{"compound": "YCd4SbS2O2", "space_group": "P4/mmm", "method": "PBEsol", "calculated band-gap energy [eV]": 0.00}
{"compound": "cubic As₃Ga₄P", "space_group": "P4̄3m, #215", "method": "LDA", "atomic volume [Å³/atom]": 21.6}
{"compound": "monoclinic Al₄As₂PSb", "space_group": "Cm, #8", "method": "GW (G₀W₀@PBEsol)", "calculated band-gap energy [eV]": 1.56}
{"compound": "SnSi4C5", "space_group": "Cm", "system": "neutral Cu interstitial, 30-atom cell, from the pure elements", "method": "PBEsol", "ΔE_f [eV]": 4.54}
{"compound": "rhombohedral Sb₂Se₂Te", "space_group": "R3m, #160", "system": "two-dimensional crystal, layer count 2", "method": "HSE06", "remark": "doubtful", "IP [eV]": 4.70}
{"compound": "hexagonal GeSi", "space_group": "P6₃mc, #186", "method": "r2SCAN", "ΔH_f [eV atom⁻¹]": 0.02}
{"compound": "triclinic GaIn₃S₃Se₃", "space_group": "P1, #1", "method": "LDA", "remark": "doubtful", "density of states within about 0.4 eV of the Fermi energy [states/eV per atom]": 0.024}
{"compound": "rhombohedral AlO₃Sc (112̄0)", "space_group": "R3c, #161", "system": "d_slab = 7.5 Å", "method": "MACE-MPA-0 (machine-learned potential)", "surface energy per unit area [J/m^2]": 1.41}
{"compound": "Ga4AlP5", "space_group": "I-4", "method": "PBE", "calculated direct band gap [eV]": 1.883}
{"compound": "monoclinic Al₂GaN₆Sc₂Y", "space_group": "C2, #5", "method": "PBE", "calculated band-gap energy [eV]": 1.16}
{"compound": "tetragonal BW₂", "space_group": "I4/mcm, #140", "observed": "a = 5.564 Å (tetragonal)", "method": "r2SCAN", "unit-cell parameter a [Å]": 5.563, "length of lattice vector c [Å]": 4.756}
{"compound": "monoclinic HfSe₄Ta", "space_group": "P2/m, #10", "system": "two-dimensional crystal, layer count 3", "method": "vdW-DF-cx", "cleavage energy E_cl [J/m^2]": 0.40}